DFT results

Crystal  Symmetry  Theory  Result
BaRh2O4  Pmmn  r2SCAN  electron effective mass for density of states calculations 1.3 m0; effective density of states in the conduction band at room temperature 3.6e+19 cm⁻³; energy of the next conduction band above the lowest one 0.07 eV; hole effective mass 7.4 m0; density of states effective mass of holes 14 m0; 300 K effective density of valence-band states NV 1.3e+21 cm⁻³
SrCu3Zn  Imma  r2SCAN  ΔHf -0.08 eV atom⁻¹
PrMnSi2  Cmcm  r2SCAN  (ρλ)_max (worst transport axis) 58.8 ×10⁻¹⁶ Ω m²
Sr2CuAu4Al3  P-4m2  r2SCAN  strontium electric field gradient (Vzz) -1.21 ×10²¹ V/m²; η of the EFG at Sr 0.54; magnitude of e²qQ/h at the Sr site 8.93 MHz; highest Sr NQR frequency 1.45 MHz; copper electric field gradient (Vzz) 2.55 ×10²¹ V/m²; η of the EFG at Cu 0.00
RbMnCr2O8  P-1  HSE06  computed electronic band gap 2.60 eV
LiYIn2Cl6  P21/c  r²SCAN+rVV10  cell volume per atom 26.1 Å^3/atom
RhGeSbO6  P-31c  r2SCAN  electron effective mass for density of states calculations 4.6 m0; effective density of states in the conduction band at room temperature 2.5e+20 cm⁻³; energy of the next conduction band above the lowest one 0.01 eV; hole effective mass 2.7 m0; density of states effective mass of holes 4.5 m0; 300 K effective density of valence-band states NV 2.4e+20 cm⁻³
Na2ZnSnO4  P2/m  r2SCAN  per-atom electron population of the occupied Zn(3d) states 10; Zn 3d-band center vs. VBM (occupied states) -4.42 eV; per-atom electron population of the occupied Sn(5s) states 0.7; Sn 5s-band center vs. VBM (occupied states) -6.62 eV; per-atom electron population of the occupied Sn(5p) states 0.9; Sn 5p-band center vs. VBM (occupied states) -4.16 eV
C34H32N2O4  P-1  r²SCAN+rVV10  ΔE_hull 135 meV/atom; cohesive energy 5.14 eV atom⁻¹; D_calc 1.39 g/cm³
Y4CuAg2Al  R-3m  r2SCAN  copper electric field gradient (Vzz) 1.09 ×10²¹ V/m²; η of the EFG at Cu 0.00; magnitude of e²qQ/h at the Cu site 5.82 MHz; highest Cu NQR frequency 2.91 MHz; silver electric field gradient (Vzz) 0.16 ×10²¹ V/m²; η of the EFG at Ag 0.00
YIr12B6  R-3m  r2SCAN  average partial charge on yttrium by Bader partitioning 1.97 e; average partial charge on iridium by Bader partitioning -0.26 e; average partial charge on boron by Bader partitioning 0.19 e
CuHgPtO4  Imma  r2SCAN  hole effective mass along a 2.4 m0; c-axis hole mass mh,c 3.1 m0; mh* along b 3.9 m0
Au2InSbSe4  P1  r²SCAN+rVV10  computed spin-orbit-corrected direct band-gap energy 1.22 eV
NiSn2F6  C2/c  r²SCAN+U  magnitude of the Ni spin magnetic moment with spin-orbit coupling 1.75 μB
MgZrP2  R-3m  r2SCAN  Zr 4d projected DOS at the Fermi level (states/eV per Zr atom) 0.23; P 3p projected DOS at the Fermi level (states/eV per P atom) 0.16
AgMn2Se4  Fd-3m  r2SCAN  η of the EFG at Se 0.00
KUSiO5  C2/c  HSE06  computed lowest direct bandgap 3.94 eV
CaNiAs  I41md  r2SCAN  unscreened Drude plasma frequency ħω_p 3.78 eV; lowest plasmon frequency 14.72 eV; localised surface plasmon Q factor (−ε1/ε2) for 633 nm light 0.56; solar absorptance αs (opaque) 50 %; visible transmittance T_vis at a film thickness of 10 nm 45 %; width of the photon-energy range with hyperbolic dispersion 0.00 eV
NiPd3Se4  P42/m  r2SCAN  reflectance at a wavelength of 450 nm 47 %; reflectance at a wavelength of 550 nm 46 %; reflectance at a wavelength of 633 nm 48 %; reflectance at a wavelength of 650 nm 48 %
Cu2MnSnTe2Se2  C2  HSE06  computed lowest direct bandgap 0.81 eV; computed SOC-corrected band gap 0.77 eV
Li2HPO3·H2O  P21/c  r²SCAN+rVV10  ratio of bulk to shear moduli (K/G) 1.75; vl 5.55 km s⁻¹; S-wave velocity VS 3.16 km s⁻¹; average sound velocity 3.51 km s⁻¹; T_Debye 497 K; minimum lattice thermal conductivity 1.5 W/(m K)
TiPdZn2  F-43m  r2SCAN  reflectance at a wavelength of 450 nm 40 %; reflectance at a wavelength of 550 nm 46 %; reflectance at a wavelength of 633 nm 52 %; reflectance at a wavelength of 650 nm 53 %
Cs2KCu3P2  R-3m  r²SCAN+rVV10  electron effective mass for density of states calculations 1.2 m0; effective density of states in the conduction band at room temperature 3.2e+19 cm⁻³; energy of the next conduction band above the lowest one 0.00 eV; hole effective mass 1.5 m0; density of states effective mass of holes 3.2 m0; 300 K effective density of valence-band states NV 1.5e+20 cm⁻³
UPt2Ge2  P4/nmm  r2SCAN  largest sphere-integrated spin magnetisation 2.57 μB
NdRuAsO  P4/nmm  r2SCAN  colour parameter L* 73; CIE 1976 a* coordinate -2; CIELAB b* 7; colour coordinate C* (CIELAB) 7
YAgOS  R-3m  r2SCAN  silver electric field gradient (Vzz) 3.75 ×10²¹ V/m²; η of the EFG at Ag 0.00; yttrium electric field gradient (Vzz) -0.89 ×10²¹ V/m²; η of the EFG at Y 0.00; oxygen electric field gradient (Vzz) -2.04 ×10²¹ V/m²; η of the EFG at O 0.00
Y2AlGe2  P4/mbm  r2SCAN  average atomic basin volume of yttrium from Bader analysis 16.4 Å^3; average atomic basin volume of aluminum from Bader analysis 18.4 Å^3; average atomic basin volume of germanium from Bader analysis 27.1 Å^3
C12H20F2GeN2O2  C2/c  r²SCAN+rVV10  electron effective mass for density of states calculations 6.8 m0; effective density of states in the conduction band at room temperature 4.5e+20 cm⁻³; energy of the next conduction band above the lowest one 0.00 eV; hole effective mass 6.7 m0; density of states effective mass of holes 7.7 m0; 300 K effective density of valence-band states NV 5.3e+20 cm⁻³
LaPd4GaAl2  R-3m  r2SCAN  C_abs/V of a small sphere in water (400–700 nm) 30 μm²/μm³; C_abs/V of a small sphere in water (700–1350 nm) 3.9 μm²/μm³
Li2PbThSe4  P2/m  r²SCAN+rVV10  Li–Se nearest-neighbor distance 2.81 Å; Th–Se nearest-neighbor distance 2.87 Å; Pb–Se nearest-neighbor distance 3.02 Å
RhBiP  P21/c  r2SCAN  average atomic basin volume of rhodium from Bader analysis 17.1 Å^3; average atomic basin volume of bismuth from Bader analysis 24.1 Å^3; average atomic basin volume of phosphorus from Bader analysis 18.0 Å^3
Rb6AuBr3Cl2  C2/m  r²SCAN+rVV10  average atomic basin volume of rubidium from Bader analysis 29.3 Å^3; average atomic basin volume of gold from Bader analysis 50.7 Å^3; average atomic basin volume of bromine from Bader analysis 48.3 Å^3; average atomic basin volume of chlorine from Bader analysis 41.3 Å^3